{"formula": "Rh4MnTi5", "sg": "P4/mmm", "case": "(101) slab, 5.8-Å-thick slab", "xc": "MACE-MPA-0 (machine-learned potential)", "surface formation energy [J/m2]": 2.32}